DFT results

We ran HSE06 hybrid DFT on S substituting for Se (3-fold site) in a sheet of HfSe3 (1 in 48) and found that its VBM depth below vacuum is 5.84 eV.